Crystal & Space group & System & Functional & net magnetization [Bohr magnetons per atom] \\
\hline
MnCo2 & Cmcm & (001) surface, 3.9 Å film & HSE06 & 2.58 \\